| crystal | symmetry | method | shear modulus [GPa] | Young's modulus [GPa] |
|---|---|---|---|---|
| frohbergite (iron ditelluride) | - | r2SCAN | 80 | 188 |
| WRu2 | Cmcm | r2SCAN | 146 | 381 |
| Tl4Ge8S3 | R-3m | r²SCAN+rVV10 | 24 | 58 |
| LiSr2AlSn2 | Ibam | PBEsol | 25 | 62 |
| Pb2LuTaO6 (lead lutetium tantalate) | R3 | r2SCAN | 47 | 123 |
| TlIn4S5Br | Pmn21 | r²SCAN+rVV10 | 21 | 54 |
| Mg5Pt5Sb | P3m1 | r²SCAN+rVV10 | 28 | 77 |
| Ca6GeO8 | Fm-3m | r2SCAN | 76 | 186 |
| Ti4VN5 | I4/m | r2SCAN | 197 | 481 |
| half-Heusler LuNiBi | - | r2SCAN | 59 | 145 |
| Li4Ni3Ti2O9 | C2/m | r2SCAN | 99 | 246 |
| TiTc2Al | Fm-3m | r2SCAN | 64 | 174 |